Calculated properties

DFT-LDA predicts that Sr2HfSnO6 (I4/m) has a volume per atom of 13.0 A^3/atom.